First-principles data

BaSr2S3 (#15) was studied in HSE12s, where its bulk modulus B0 equals 50 GPa.
Within r²SCAN, ScMn3S4 (#221) (remark: not the ground state) is found to have a bulk modulus B0 of 90 GPa.
ordered Mg0.75Zn0.25O (#65) was studied in MACE-MPA-0 (machine-learned potential), where its bulk modulus B0 equals 154 GPa.
Pb2GeSe4 (#40) was studied in PET-OMAD-S (machine-learned potential), where its bulk modulus B0 equals 29 GPa.
Within PET-MAD-S 1.6 (machine-learned potential), ordered Na0.5Li0.5Ta0.5Nb0.5Te2 (#12) is found to have a bulk modulus B0 of 50 GPa.
Ca3LaNi8 (R3m) was studied in SevenNet-0 (machine-learned potential), where its bulk modulus B0 equals 97 GPa.
Within PET-MAD-S 1.6 (machine-learned potential), YAgSSe (#4) is found to have a bulk modulus B0 of 62 GPa.
Within PBEsol, MnPt7Ge2 (I4/mmm) is found to have a bulk modulus B0 of 216 GPa.